C1 (CaF2-type) NiSi2 with Ru substituted on Si sites at the Σ11 (113)[1-10] symmetric tilt grain boundary, one solute per 0.72 nm² of boundary area; RPBE (remark: not checked against measurements; the cut leaves faces that lie above the crystal's plain ones); change in ideal work of separation per segregant atom, Rice-Wang thermodynamic model, segregant remaining at its as-fractured site (negative if embrittling) 1.66 eV
Ca at the bcc Mo Σ9 (114)[1-10] symmetric tilt GB, one solute per 0.84 nm² of boundary area; DFT-PBEsol (remark: only its sign in r2SCAN was checked against measurements); change in ideal work of separation per segregant atom, Rice-Wang thermodynamic model, segregant remaining at its as-fractured site (negative if embrittling) -1.65 eV
Cu substituting for Si at the (111) twin boundary in MnP-type NiSi, one solute atom per 1.14 nm²; RPBE (remark: not checked against measurements; the cut leaves faces that lie above the crystal's plain ones); change in ideal work of separation per segregant atom, Rice-Wang thermodynamic model, segregant remaining at its as-fractured site (negative if embrittling) -0.23 eV
RhAl (CsCl prototype), Σ3 (112)[1-10] symmetric tilt grain boundary, Zr on Al site, one solute per 0.87 nm² of boundary area; RPBE (remark: not checked against measurements); ΔW_sep per solute atom (Rice-Wang), solute at the most stable site of either fracture surface, negative for embrittlement -0.05 eV